Computed values

In6Se7 (P21/m), +2% uniaxial strain along [100], other dimensions held; DFT-PBE; E$_{strain}$ 1.889 meV per atom; uniaxial normal stress (compression negative) 1.165 GPa
hafnium zirconium nitride Hf$_{2}$Zr$_{2}$N$_{3}$ (R3m), (10$\bar{1}$0) biaxial strain, ε = -0.75%; PET-OMAD-S (machine-learned potential); E$_{strain}$ 1.674 meV per atom; average in-plane stress (σ$_{xx}$ + σ$_{yy}$)/2 (tensile > 0) -2.852 GPa
molybdenum telluride MoTe$_{2}$, 2D sheet, -1.2% in-plane biaxial strain; Stillinger-Weber (force field); E$_{strain}$ 3.690 meV per atom; average in-plane stress σ$_{2D}$ (+ tensile, − compressive) -1.354 N/m
intermetallic W$_{6}$Mo (Fmmm), (010) biaxial strain, ε = -1%; GFN1-xTB (tight binding); E$_{strain}$ 5.312 meV per atom; average in-plane stress (σ$_{xx}$ + σ$_{yy}$)/2 (tensile > 0) -5.061 GPa
silver copper germanide AgCu$_{2}$Ge (Pm), uniaxial strain ε = -4.5% along [010]; PET-OMAD-S (machine-learned potential); E$_{strain}$ 7.561 meV per atom; uniaxial normal stress (compression negative) -4.010 GPa
Ga$_{2}$InPAs$_{2}$ (Imm2), -3% (001) biaxial strain, out-of-plane dimension fixed; PET-OMAD-S+D3(BJ) (machine-learned potential); E$_{strain}$ 21.27 meV per atom; average in-plane stress (σ$_{xx}$ + σ$_{yy}$)/2 (tensile > 0) -5.335 GPa
HgZnSe2 (P3m1), -1% biaxial strain in the (0001) plane; DFT (r2SCAN); E$_{strain}$ 1.492 meV per atom; average in-plane stress (σ$_{xx}$ + σ$_{yy}$)/2 (tensile > 0) -0.918 GPa
rock-salt InN (Fm$\bar{3}$m), uniaxial [001] strain of +1.6%, laterally clamped; GFN1-xTB (tight binding); E$_{strain}$ 3.497 meV per atom; uniaxial normal stress (compression negative) 4.279 GPa
magnesium zinc oxide MgZnO$_{2}$ (P3m1), (10$\bar{1}$0) biaxial strain, ε = -3%; CHGNet 0.3.0 (machine-learned potential); E$_{strain}$ 15.84 meV per atom; average in-plane stress (σ$_{xx}$ + σ$_{yy}$)/2 (tensile > 0) -8.957 GPa
zirconium titanium niobium nitride Zr$_{2}$Ti$_{2}$NbN$_{5}$ (Immm), (100) biaxial strain, ε = +1.5%; DFT-PBEsol (remark: doubtful); E$_{strain}$ 7.513 meV per atom
L12 FeNi$_{3}$, +2.4% (110) biaxial strain, out-of-plane dimension fixed; SevenNet-l3i5 (machine-learned potential); E$_{strain}$ 17.56 meV per atom; average in-plane stress (σ$_{xx}$ + σ$_{yy}$)/2 (tensile > 0) 10.11 GPa
CuFe (P-6m2), -3% biaxial strain in the (10-10) plane, other dimensions held; MACE-MPA-0 (machine-learned potential); E$_{strain}$ 21.89 meV per atom; average in-plane stress (σ$_{xx}$ + σ$_{yy}$)/2 (tensile > 0) -10.71 GPa
In2O3 (Pbca), +2.25% shear strain between [100] and [001]; MACE-MPA-0 (machine-learned potential); E$_{strain}$ 1.448 meV per atom; stress in shear 1.585 GPa
lithium scandium tantalum sulfide Li$_{2}$ScTaS$_{4}$ (P2/m), uniaxial strain ε = -3% along [010]; PET-MAD-S 1.6 (machine-learned potential); E$_{strain}$ 6.949 meV per atom; uniaxial normal stress (compression negative) -4.424 GPa
delta-TiN, [110], [001] shear strain component = +5.4%; PET-OMAD-S (machine-learned potential); E$_{strain}$ 10.79 meV per atom; stress in shear 6.713 GPa
indium gallium zinc oxide InGaZnO$_{4}$ (R3m), uniaxial strain ε = -4.5% along [0001]; DFT (r2SCAN); E$_{strain}$ 14.03 meV per atom; uniaxial normal stress (compression negative) -8.269 GPa